First-principles data

According to r2SCAN+rVV10, PbTeSe3 in #62 has an energy of formation of -0.20 eV/atom.
At the r2SCAN+U level, Ni8AlB15O32 in P1 shows a volume of 7.8 Å³/atom.
At the r2SCAN level, Ca5Ge2As6 (110) in #55 shows a surface energy of 0.71 J/m2.
At the r2SCAN level, Mg5Hf3 in P-6m2 shows a net moment of 0.00 μB/atom.
At the r2SCAN level, Ca2Pt3O8 in #166 shows a shear modulus of 47 GPa and a Young's modulus of 126 GPa.
According to r2SCAN, LaPt2Si2 in #139 has a shear modulus of 42 GPa and a Young's modulus of 114 GPa.
According to r2SCAN, a dilute Ga solute in MnGe2 in #140 has a heat of solution of Ga of -0.14 eV, a heat of solution of Ga at saturation of 0.02 eV, a change of volume by one atom of Ga of 1.0 Å³ and an excess of the heat at saturation over that from the element of 0.16 eV.
At the r2SCAN+rVV10 level, Ti3Ge in #86 (spin-unpolarized) shows a density of 5.42 g/cm³, a cohesive energy of 5.19 eV/atom and a states at Fermi level of 0.991 per eV per atom.